With TASK, we obtain for Cd3Zn2SSe4 [Imm2, No. 44] a hole conductivity effective mass (directional harmonic mean) of 0.354 m_e. With GGA-PBEsol, we obtain for AgInSnTe4 [I-4] a hole conductivity effective mass (directional harmonic mean) of 0.111 m_e. Calculations on delta-oxovanadium(V) phosphate (+2% uniaxial strain along [001], other dimensions held) with r²SCAN yield a hole conductivity effective mass (directional harmonic mean) of 4.400 m_e, an E(ε) − E(0) of 3.237 meV/atom and a σ_uniaxial (tensile > 0) of 4.018 GPa. Calculations on IrKSe2 [P-3m1, No. 164] with mBJ yield a hole conductivity effective mass (directional harmonic mean) of 1.052 m_e. With AM05+U, we obtain for HgCd5S3Te3 [Cm, No. 8] (remark: doubtful: the gap is so narrow that the bands may be inverted) a hole conductivity effective mass (directional harmonic mean) of 0.114 m_e. Calculations on Tl2GeI4 [I4/mmm, No. 139] with r²SCAN yield a hole conductivity effective mass (directional harmonic mean) of 0.097 m_e. Calculations on Ge2H6O2S [Cmcm, No. 63] (-2.25% uniaxial strain along [010], other dimensions held) with r²SCAN+D3(BJ) (remark: doubtful) yield a hole conductivity effective mass (directional harmonic mean) of 1.400 m_e. Calculations on ordered Zr0.5Ti0.5O2 [P2/c, No. 13] with GGA-PBEsol yield a hole conductivity effective mass (directional harmonic mean) of 1.501 m_e.